intermetallic Ba8IrPtAu2(001) surface (P2/m), terminated by half a plane of Au, with 2 Ba beneath by r2SCAN => E_vac − EF 2.88 eV
ScZn12 (I4/mmm), (101) surface, ending in half a plane of Zn over Zn and 4 Zn by r2SCAN => E_vac − EF 4.40 eV
Rh2TiAl (I4/mmm), (112) surface, ending in Rh2TiAl over Rh2TiAl by r2SCAN => E_vac − EF 4.49 eV
indium iridium oxide (InIrO4) (P2_1/c), (11-1) surface plane, O-terminated, with O and O beneath by r2SCAN => E_vac − EF 5.96 eV
intermetallic ScPdPtGa(111) surface (F-43m), Pd-terminated, with Ga beneath by r2SCAN => E_vac − EF 4.30 eV
intermetallic ScRh4In3(101) surface (I4/mmm), terminated by half a plane of Rh, with In, Rh and Sc beneath by r2SCAN => E_vac − EF 4.34 eV
copper tin antimonide (CuSn2Sb3) (Cc), (110) surface plane, Sb-terminated, with Cu beneath by r2SCAN+rVV10 => E_vac − EF 4.84 eV
ordered Ba0.75Sr0.05Ca0.2(100) surface (P4/mmm), Ba5SrCa4-terminated, with 10 Ba beneath by r2SCAN => E_vac − EF 2.51 eV
thallium titanium selenide (TlTi5Se8) (C2/m), (100) surface plane, Se-terminated, with TlTi beneath by r2SCAN => E_vac − EF 4.80 eV
B2 CoGa (Pm-3m), (100) surface, ending in half a plane of Ga over Co by r2SCAN => E_vac − EF 4.42 eV
intermetallic La2MgNi2(100) surface (P4/mbm), Ni-terminated, with La beneath by r2SCAN => E_vac − EF 2.94 eV
scandium gallium nitride (Sc3GaN) (Pm-3m), (111) surface plane, N-terminated, with Sc3Ga beneath by r2SCAN => E_vac − EF 4.63 eV
intermetallic La5Pt2(100) surface (C2/c), La-terminated, with Pt beneath by r2SCAN => E_vac − EF 2.53 eV
SmAuSn (P63mc), (0001) surface, ending in Sm over Sn by r2SCAN => E_vac − EF 3.14 eV
lanthanum magnesium germanide (La4Mg7Ge6) (C2/m), (001) surface plane, LaMg-terminated, with Ge beneath by r2SCAN => E_vac − EF 2.55 eV
cobalt aluminum silicide (CoAl6Si2) (P-62m), (11-20) surface plane, Al-terminated, with 2 Al beneath by r2SCAN => E_vac − EF 4.75 eV
Ca4PdGa3 (Pmm2), (100) surface, ending in Ca2PdGa over Ca2Ga2 by r2SCAN => E_vac − EF 2.91 eV
Ba3Al2Ge2 (Immm), (013) surface, ending in Ba over Al by r2SCAN => E_vac − EF 1.88 eV
MgNi2Sn2 (Pmmn), (001) surface, ending in half a plane of Ni over Sn by r2SCAN => E_vac − EF 4.47 eV
Nb6SbTe (Pm-3), (100) surface, ending in half a plane of Nb over Nb2Sb by r2SCAN => E_vac − EF 3.78 eV
intermetallic Mg2Ga5(110) surface (I4/mmm), Mg-terminated, with 4 Ga beneath by r2SCAN => E_vac − EF 4.16 eV
intermetallic Mg4NiPt3(001) surface (I4/mmm), NiPt-terminated, with 2 Mg beneath by r2SCAN => E_vac − EF 4.51 eV
intermetallic SrAu2ZnSn(001) surface (I-4m2), Au-terminated, with Sr beneath by r2SCAN => E_vac − EF 3.98 eV
W3Al (Pm-3n), (110) surface, ending in half a plane of Al over W by r2SCAN => E_vac − EF 4.53 eV
TiP (titanium monophosphide) (P6_3/mmc), (0001) surface plane, terminated by half a plane of P, with Ti beneath by r2SCAN => E_vac − EF 5.31 eV
La3Os2O10 (C2/m), (111) surface, ending in half a plane of O over O, La, OsO, O and O by r2SCAN => E_vac − EF 4.93 eV
cubic antiperovskite Sr3PbO(111) surface, terminated by half a plane of O, with Sr3Pb beneath by r2SCAN+rVV10 => E_vac − EF 3.19 eV
C15 LuRh2(111) surface, Lu-terminated, with Rh beneath by r2SCAN => E_vac − EF 3.69 eV
LaNiC2 (lanthanum nickel carbide) (Amm2), (100) surface plane, La-terminated, with NiC2 beneath by r2SCAN => E_vac − EF 3.24 eV
yttrium rhodium copper silicide (Y2Rh2CuSi3) (Amm2), (001) surface plane, Y-terminated, with Si, 2 Rh, Si, Y and Si beneath by r2SCAN => E_vac − EF 2.86 eV
strontium iridium oxide (Sr4Ir6O19) (I23), (111) surface plane, O-terminated, with SrO3 beneath by r2SCAN => E_vac − EF 4.79 eV
LaAg8Al4 (I4/mmm), (100) surface, ending in Ag over Ag and 4 Al by r2SCAN => E_vac − EF 4.48 eV